First-principles data

## Ni at the Σ3 (111)[1-10] symmetric tilt grain boundary in fcc Cu, one solute atom per 0.66 nm²
RPBE results
remark: the same calculation in r2SCAN missed its lab check
segregation energy from a substitutional site in bulk Cu (negative if bound) (most stable site): 0.01 eV

## molybdenum at the coincidence-lattice interface of copper (111) with the (0001) face of β-phase Si3N4, most stable interstitial site, 0.50 nm² per solute atom, 9:1 coincidence of surface unit cells, 0° in-plane rotation, strain in Si3N4 of -0.3% and -0.3%
DFT-r2SCAN results
remark: not checked against measurements; an idealized interface, with no sites tried inside the Si3N4
segregation energy from a substitutional site in bulk Cu (negative if bound): 0.50 eV

## Cu(111)/double-layer graphene coincidence interface containing Cl, substituting on the most compressed Cu site, one solute atom per 0.66 nm², matched at 12:13 surface cells, rotated by 16.1°, graphene strained by -1.5% and -1.5%
r2SCAN+rVV10 results
remark: not checked against measurements; an idealized interface, with no sites tried inside the graphene
segregation energy from a substitutional site in bulk Cu (negative if bound): -0.12 eV

## Cl at the coincidence boundary between Cu (111) and hexagonal wurtzite AlN (0001) terminated by Al, areal solute density 1/0.72 nm⁻², commensurate 13:9 surface cells, θ = 13.9°, ε(AlN) = -2.2%, -2.2%
DFT-r2SCAN results
remark: not checked against measurements; an idealized interface, with no sites tried inside the AlN
segregation energy from a substitutional site in bulk Cu (negative if bound) (most stable site): -1.88 eV